Ca2MgSnN (space group P4/mmm) by MACE-MPA-0 (machine-learned potential) => lowest zone-centre optic mode frequency (negative when imaginary) -35.02 cm⁻¹
Ta3Hg (space group Pm-3n) by SevenNet-0 (machine-learned potential) => lowest zone-centre optic mode frequency (negative when imaginary) 87.51 cm⁻¹
nickel monosilicide (space group Pmmn), +3.38% shear strain between [001] and [010] by HSE06 hybrid DFT => lowest zone-centre optic mode frequency (negative when imaginary) 188.1 cm⁻¹
LiCu2Si (space group Fm-3m) by DFT-LDA => lowest zone-centre optic mode frequency (negative when imaginary) 148.2 cm⁻¹
B4AlSb3As2 (space group Imm2) by DFT (PBEsol) => lowest zone-centre optic mode frequency (negative when imaginary) 60.25 cm⁻¹
WRuNi2 (space group I-4m2) by HSE06 hybrid DFT => lowest zone-centre optic mode frequency (negative when imaginary) 129.2 cm⁻¹
GaAl4As3Bi2 (space group R3m) by DFT (PBEsol) => lowest zone-centre optic mode frequency (negative when imaginary) 26.16 cm⁻¹, orientation-averaged phonon thermal conductivity at 300 K 11.48 W/m-K, lattice thermal conductivity perpendicular to the c axis at 300 K 14.41 W/m-K, Tr(κ_L)/3 at 300 K with zero isotopic mass variance 11.49 W/m-K
4Hb-tantalum disulphide, +1% biaxial strain in the (0001) plane by r2SCAN+D3(BJ) => lowest zone-centre optic mode frequency (negative when imaginary) 19.38 cm⁻¹
ordered Ge0.875Si0.125 (space group Cm), +2.25% shear strain between [100] and [010] by r2SCAN meta-GGA => lowest zone-centre optic mode frequency (negative when imaginary) 66.43 cm⁻¹
V4AuGa (space group Cmmm) by MACE-MPA-0 (machine-learned potential) => lowest zone-centre optic mode frequency (negative when imaginary) 44.09 cm⁻¹
Ti2MoAl5 (space group Pmm2) by DFT (PBEsol) => lowest zone-centre optic mode frequency (negative when imaginary) 164.2 cm⁻¹, electron-phonon mass enhancement parameter λ 0.608, 300 K electron mean free path 3.985 nm
D019 Fe3Sn (space group P6_3/mmc) by PET-OMat-S (machine-learned potential) => lowest zone-centre optic mode frequency (negative when imaginary) 111.7 cm⁻¹
3R-niobium(IV) sulfide (space group R3m), +4.5% shear strain between [11-20] and [0001] by r2SCAN+D3(BJ) => lowest zone-centre optic mode frequency (negative when imaginary) 216.9 cm⁻¹
TiMoGeC3 (space group P3m1), -0.8% biaxial strain in the (0001) plane by DFT (PBEsol) => lowest zone-centre optic mode frequency (negative when imaginary) 59.83 cm⁻¹
KCaIrH6 (space group F-43m) by MACE-MPA-0 (machine-learned potential) => lowest zone-centre optic mode frequency (negative when imaginary) 135.6 cm⁻¹
LaIn2SbTe6 (space group Pm) by r2SCAN+rVV10 => lowest zone-centre optic mode frequency (negative when imaginary) 15.46 cm⁻¹